Crystal & Space group & Method & Result \\
\hline
CsBaAcCl6 & P-31c & r2SCAN+rVV10 & mean Bader basin volume (Cs) 39.4 Å³; mean Bader basin volume (Ba) 28.2 Å³; mean Bader basin volume (Ac) 24.9 Å³; mean Bader basin volume (Cl) 39.3 Å³ \\
UNCl & P4/nmm & DFT-r2SCAN & mean Bader basin volume (U) 18.3 Å³; mean Bader basin volume (N) 11.9 Å³; mean Bader basin volume (Cl) 24.2 Å³ \\
Fe3(PO4)4 & P21/c & r2SCAN+U & mean Bader basin volume (Fe) 7.5 Å³; mean Bader basin volume (P) 2.8 Å³; mean Bader basin volume (O) 15.4 Å³ \\
Sr2GaTaO6 & Fm-3m & DFT-r2SCAN & mean Bader basin volume (Sr) 15.8 Å³; mean Bader basin volume (Ga) 6.7 Å³; mean Bader basin volume (Ta) 8.6 Å³; mean Bader basin volume (O) 12.7 Å³ \\
MgNi2Ge & P63/mmc & DFT-r2SCAN & mean Bader basin volume (Mg) 5.6 Å³; mean Bader basin volume (Ni) 15.8 Å³; mean Bader basin volume (Ge) 17.6 Å³ \\
Ca3RhC4 & C2/m & DFT-r2SCAN & mean Bader basin volume (Ca) 13.4 Å³; mean Bader basin volume (Rh) 23.6 Å³; mean Bader basin volume (C) 16.1 Å³ \\
LiNpSn2Cl8 & P-1 & r2SCAN+U & mean Bader basin volume (Li) 4.4 Å³; mean Bader basin volume (Np) 21.6 Å³; mean Bader basin volume (Sn) 24.0 Å³; mean Bader basin volume (Cl) 33.9 Å³ \\
CoRh$_{6}$Zn & C2/m & DFT-r2SCAN & mean Bader basin volume (Co) 10.2 Å³; mean Bader basin volume (Rh) 14.5 Å³; mean Bader basin volume (Zn) 10.3 Å³ \\
Ba$_{8}$P$_{5}$H & I-4 & r2SCAN+rVV10 & mean Bader basin volume (Ba) 29.4 Å³; mean Bader basin volume (P) 39.5 Å³; mean Bader basin volume (H) 22.2 Å³ \\
HfPd$_{7}$As$_{2}$ & I4/mmm & DFT-r2SCAN & mean Bader basin volume (Hf) 12.6 Å³; mean Bader basin volume (Pd) 17.3 Å³; mean Bader basin volume (As) 15.2 Å³ \\
C$_{16}$H$_{12}$Br$_{2}$N$_{4}$O$_{2}$ & P-1 & r2SCAN+rVV10 & mean Bader basin volume (C) 10.1 Å³; mean Bader basin volume (H) 5.4 Å³; mean Bader basin volume (O) 16.8 Å³; mean Bader basin volume (N) 14.7 Å³; mean Bader basin volume (Br) 34.4 Å³ \\
Ca$_{2}$PuZrN$_{4}$ & P2/m & DFT-r2SCAN & mean Bader basin volume (Ca) 12.0 Å³; mean Bader basin volume (Pu) 16.3 Å³; mean Bader basin volume (Zr) 11.4 Å³; mean Bader basin volume (N) 15.4 Å³ \\
Cs2RbTiBr6 & Pmmn & r2SCAN+U+rVV10 & mean Bader basin volume (Cs) 41.7 Å³; mean Bader basin volume (Rb) 27.0 Å³; mean Bader basin volume (Ti) 10.3 Å³; mean Bader basin volume (Br) 41.3 Å³ \\
Mg$_{2}$Rh & P-62m & DFT-r2SCAN & mean Bader basin volume (Mg) 6.4 Å³; mean Bader basin volume (Rh) 37.6 Å³ \\
Eu$_{4}$OCl$_{6}$ & P6$_{3}$mc & r2SCAN+rVV10 & mean Bader basin volume (Eu) 19.5 Å³; mean Bader basin volume (O) 14.4 Å³; mean Bader basin volume (Cl) 28.8 Å³ \\
Ga$_{3}$O$_{3}$N & Pm & DFT-r2SCAN & mean Bader basin volume (Ga) 9.1 Å³; mean Bader basin volume (O) 14.6 Å³; mean Bader basin volume (N) 17.9 Å³ \\
YTeSe & Immm & r2SCAN+rVV10 & mean Bader basin volume (Y) 15.6 Å³; mean Bader basin volume (Te) 35.3 Å³; mean Bader basin volume (Se) 31.9 Å³ \\
GdCuSi$_{2}$ & Cmcm & DFT-r2SCAN & mean Bader basin volume (Gd) 17.2 Å³; mean Bader basin volume (Cu) 14.0 Å³; mean Bader basin volume (Si) 18.5 Å³ \\
ScFe4Zn8 & I4/mmm & DFT-r2SCAN & mean Bader basin volume (Sc) 12.1 Å³; mean Bader basin volume (Fe) 13.4 Å³; mean Bader basin volume (Zn) 14.9 Å³ \\
Sc$_{4}$ZrCo & P4/mmm & DFT-r2SCAN & mean Bader basin volume (Sc) 16.5 Å³; mean Bader basin volume (Zr) 36.8 Å³; mean Bader basin volume (Co) 27.9 Å³ \\
MnCu6Au5 & Immm & DFT-r2SCAN & mean Bader basin volume (Mn) 11.3 Å³; mean Bader basin volume (Cu) 11.5 Å³; mean Bader basin volume (Au) 18.4 Å³ \\
RbPuTe$_{4}$ & P4/nbm & r2SCAN+rVV10 & mean Bader basin volume (Rb) 29.9 Å³; mean Bader basin volume (Pu) 22.5 Å³; mean Bader basin volume (Te) 40.7 Å³ \\
SrAg$_{2}$As$_{2}$ & I4/mmm & DFT-r2SCAN & mean Bader basin volume (Sr) 19.5 Å³; mean Bader basin volume (Ag) 20.5 Å³; mean Bader basin volume (As) 25.3 Å³ \\
SrBiSb$_{2}$ & P4/mmm & r2SCAN+rVV10 & mean Bader basin volume (Sr) 19.0 Å³; mean Bader basin volume (Bi) 32.1 Å³; mean Bader basin volume (Sb) 33.9 Å³ \\